Simulation summary

According to r2SCAN+U, Al1 Li2 Ni3 O6 [C2, monoclinic] has a net spin moment of 0.00 Bohr magnetons per atom.

According to HSE06, PrVO3 [Pnma] (remark: 4f moments left out) has a net spin moment of 0.00 Bohr magnetons per atom.

According to r2SCAN, Ga1 Ni4 Y4 [C2/m, monoclinic] has a net spin moment of 0.00 Bohr magnetons per atom.

At the r2SCAN level, As2 Ca2 Cd1 [Cmc21, orthorhombic] shows a net spin moment of 0.00 Bohr magnetons per atom.

At the PBE0 level, Ca3 Cd1 F40 Ti8 [Cm, monoclinic] shows a net spin moment of 0.00 Bohr magnetons per atom.

At the r2SCAN+rVV10 level, Cu1 Hg2 Te3 [Imm2, orthorhombic] shows a net spin moment of 0.00 Bohr magnetons per atom.

At the HSE06 level, Mn1 O6 Rh1 Sm2 [P21/c, monoclinic] (remark: 4f moments left out) shows a net spin moment of 0.00 Bohr magnetons per atom.

At the r2SCANh level, Bi6 O12 Te1 [R-3, rhombohedral] shows a net spin moment of 0.00 Bohr magnetons per atom.

According to r2SCAN, O6 Pb1 Pt2 [P-31m, trigonal] has a net spin moment of 0.00 Bohr magnetons per atom.

According to r2SCAN, MgNb5B2 [I4/mcm] has a net spin moment of 0.00 Bohr magnetons per atom.

According to r2SCAN+rVV10, D019 WIr3 [P63/mmc, hexagonal] has a net spin moment of 0.00 Bohr magnetons per atom.

At the r2SCAN+rVV10 level, AuAsTe [C2/m] shows a net spin moment of 0.00 Bohr magnetons per atom.

At the r2SCAN+U level, Cu1 Fe1 O3 [R-3, rhombohedral] shows a net spin moment of 0.60 Bohr magnetons per atom.

According to HSEsol, As2 Ba1 S4 [P21/c, monoclinic] has a net spin moment of 0.00 Bohr magnetons per atom.

At the r2SCAN+rVV10 level, Fe1 Pd1 Sb6 [C2/m, monoclinic] shows a net spin moment of 0.00 Bohr magnetons per atom.

At the r2SCAN level, Au4 Pd2 Pm1 [I4/mmm, tetragonal] (remark: 4f moments left out) shows a net spin moment of 0.00 Bohr magnetons per atom.

According to r2SCAN, O6 Pd3 Pt1 Rb2 [R-3m, rhombohedral] has a net spin moment of 0.00 Bohr magnetons per atom.

According to r2SCAN+rVV10, Ag4 Sn1 Te5 [I4/m, tetragonal] has a net spin moment of 0.00 Bohr magnetons per atom.

According to r2SCAN, Ge2 Os1 [C2/m, monoclinic] has a net spin moment of 0.00 Bohr magnetons per atom.

According to r2SCAN+U, Mg1 Mn5 O8 [I-4m2, tetragonal] (remark: the magnetic order is undecided) has a net spin moment of 0.36 Bohr magnetons per atom.

According to r2SCAN, Ba1 O6 Y4 [Cmcm, orthorhombic] has a net spin moment of 0.00 Bohr magnetons per atom.

According to r2SCAN, Cr1 O4 Ra1 [I41/a, tetragonal] has a net spin moment of 0.00 Bohr magnetons per atom.

According to r2SCAN, Fe3 Zn5 [Cmmm, orthorhombic] has a net spin moment of 0.91 Bohr magnetons per atom.

At the r2SCAN+rVV10 level, Pb31GeSe32 [R3m] shows a net spin moment of 0.00 Bohr magnetons per atom.

According to r2SCAN, Hf4 N5 Nb1 [R3m, rhombohedral] has a net spin moment of 0.00 Bohr magnetons per atom.

At the r2SCAN level, V [Im-3m, cubic] shows a net spin moment of 0.00 Bohr magnetons per atom.

According to r2SCAN, Ti2TaSn [Fm-3m] has a net spin moment of 0.00 Bohr magnetons per atom.

At the HSE06 level, Hf1 O24 Pb8 Ti7 [Pm-3m, cubic] shows a net spin moment of 0.00 Bohr magnetons per atom.

According to r2SCAN, Ba2 Ge1 S4 [P21/m, monoclinic] has a net spin moment of 0.00 Bohr magnetons per atom.

At the r2SCAN level, B1 Li1 [P63/mmc, hexagonal] shows a net spin moment of 0.00 Bohr magnetons per atom.

At the r2SCAN+rVV10 level, Al3 Au1 Sc2 [Pmm2, orthorhombic] shows a net spin moment of 0.00 Bohr magnetons per atom.

According to r2SCAN, Bi2Nb3S6 [P63/mcm] has a net spin moment of 0.00 Bohr magnetons per atom.